HSE06 run on MnCdTeO₆ [#163] finished: computed Eg^dir = 3.87 eV, computed Eg (with SOC) = 3.80 eV
r2SCAN+rVV10 run on HfCu₂Li₂Te₄ [#12] finished: colour parameter L* = 67, color coordinate a* = 1, color parameter b* = 10, CIELAB chroma = 10
r2SCAN+rVV10 run on Cr₂MnK₂Te₆ [#12] finished: N(EF) with SOC = 0.27 per eV per atom
r²SCAN run on Pt4InSn12 [Im-3] finished: ΔHf = -0.26 eV per atom
r2SCAN with spin–orbit coupling run on AlGaMgTe₂Se₂ [#1] finished: valence-band spin splitting = 14 meV, VB spin-splitting coefficient α = 0.17 eV Å, energy separation of the spin-split conduction bands = 0.00 meV, spin-splitting coefficient αCB = 0.15 eV Å
r²SCAN run on ZrNi6Zn6 [Immm] finished: Bader volume averaged over Zr sites = 14.3 Å³, Bader volume averaged over Ni sites = 12.5 Å³, Bader volume averaged over Zn sites = 12.8 Å³
r²SCAN run on Co₅La₁₂Sb [#71] finished: 5d-projected electron count per La site in the occupied bands = 2.3, DOS-weighted average of E − EF over occupied La 5d states = -1.54 eV, 4f-projected electron count per La site in the occupied bands = 0.2, DOS-weighted average of E − EF over occupied La 4f states = -1.23 eV, 3d-projected electron count per Co site in the occupied bands = 7.9, DOS-weighted average of E − EF over occupied Co 3d states = -1.48 eV
r²SCAN run on Y2RuPtC [P4/mmm] finished: N(EF) with SOC = 0.44 per eV per atom, cohesive energy per atom with spin-orbit coupling (SOC) = 6.08 eV per atom
r2SCAN+U run on Ti₂CrBa₃O₉ [#12] finished: elastic stiffness constant C44 = 108 GPa, elastic stiffness constant C55 = 108 GPa, elastic stiffness constant C66 = 120 GPa, elastic stiffness constant C15 = 18.7 GPa, elastic stiffness constant C25 = -16.9 GPa, elastic stiffness constant C35 = 1.5 GPa
r²SCAN run on AlW₂Si₃ [#99] finished: 450 nm reflectance = 44 %, 550 nm reflectance = 41 %, 633 nm reflectance = 39 %, 650 nm reflectance = 39 %
r²SCAN run on MgIn2Ga6 [P6/mmm] finished: density of electronic states at εF = 0.33 per eV per atom
r²SCAN run on CoSnAs [P21/c] finished: As-site Vzz = -13.8 ×10²¹ V/m², (Vxx − Vyy)/Vzz at the As site = 0.40, absolute value of eQV_zz/h at the arsenic nucleus = 104 MHz, highest nuclear quadrupole resonance frequency of arsenic = 53.1 MHz
r²SCAN run on Ga₃ScCa [#63] finished: orbital-resolved DOS at EF for Ca 3d (eV⁻¹ per Ca atom) = 0.37, orbital-resolved DOS at EF for Sc 3d (eV⁻¹ per Sc atom) = 1.15, orbital-resolved DOS at EF for Ga 4s (eV⁻¹ per Ga atom) = 0.024, orbital-resolved DOS at EF for Ga 4p (eV⁻¹ per Ga atom) = 0.34
r²SCAN run on Hf3Ni2Cu3 [P-62m] finished: elastic stiffness constant C11 = 216 GPa, elastic stiffness constant C12 = 96.3 GPa, elastic stiffness constant C13 = 123 GPa, elastic stiffness constant C33 = 207 GPa, elastic stiffness constant C44 = 56.3 GPa
r2SCAN+rVV10 run on Mg₂Na₂KH₇ [#139] finished: Bader volume averaged over K sites = 18.2 Å³, Bader volume averaged over Na sites = 10.0 Å³, Bader volume averaged over Mg sites = 5.8 Å³, Bader volume averaged over H sites = 14.1 Å³
r2SCAN+rVV10 run on Sr2RhSb2 [C2/m] finished: absorption cross section per unit volume of a small sphere in water from 400 to 700 nm = 20 μm²/μm³, absorption cross section per unit volume of a small sphere in water from 700 to 1350 nm = 11 μm²/μm³
r2SCAN with spin–orbit coupling run on antiperovskite InCo₃N finished: m_orb(Co) for M ∥ a = 0.014 μB, m_orb(N) for M ∥ a = 0.004 μB
r2SCAN+U run on RbNiFeF6 [P312] finished: effective mass of holes in the a–b plane = 33 m_e
r2SCAN+U run on YMnO4 [I41/amd] finished: modulus of elasticity in shear = 51.0 GPa, Young's modulus (Y) = 136 GPa, Poisson's coefficient ν = 0.33, density = 4.40 g cm⁻³, bulk modulus B = 132 GPa, A^U = 2.5
r2SCAN+rVV10 run on C₁₄H₁₁ClN₄O₂S [#2] finished: average volume per atom = 10.3 A^3/atom
r²SCAN run on Ba2BiHfO6 [I4/m] finished: Bader partial charge averaged over Ba sites = 1.59 e, Bader partial charge averaged over Bi sites = 2.19 e, Bader partial charge averaged over Hf sites = 2.65 e, Bader partial charge averaged over O sites = -1.34 e
r2SCAN+rVV10 run on SbSe [#12] finished: absorptive part of the interband relative permittivity at 3 eV = 19, absorptive part of the interband relative permittivity at 5 eV = 7.9
r²SCAN run on PaCaLi₂Se₄ [#119] finished: Bader volume averaged over Li sites = 4.3 Å³, Bader volume averaged over Ca sites = 13.4 Å³, Bader volume averaged over Pa sites = 21.3 Å³, Bader volume averaged over Se sites = 37.9 Å³
r2SCAN+U shifted to the HSE06 gap run on CrVW2O8 [Cmmm] finished: computed E_onset − Eg = 1.15 eV, energy at which direct absorption first reaches 10 per micrometre = 2.40 eV, absorption coefficient at 589 nm from direct transitions = 2.4 per μm, ideal PCE at 0.5 μm absorber thickness (direct transitions only) = 11.5 %